Computed values

At the r2SCAN level, Mo5W4(2 1 1) in I4/mmm, tetragonal shows a work function φ of 4.29 eV.